Simulation summary

When glassy As7P13Se80 is calculated with DFT-r2SCAN (remark: a learned potential made the glass), the DC dielectric constant is 9.52.

We ran DFT-r2SCAN on glassy (SiO2)0.82(La2O3)0.06(MgO)0.087(K2O)0.033 (remark: a learned potential made the glass) and found that its DC dielectric constant is 6.76.

We ran DFT-r2SCAN on amorphous Si70Zn30 oxide (remark: a learned potential made the glass) and found that its DC dielectric constant is 5.47.

We ran DFT-r2SCAN on glassy Al0.56Si0.44O1.382N0.225 (remark: a learned potential made the glass) and found that its DC dielectric constant is 6.86.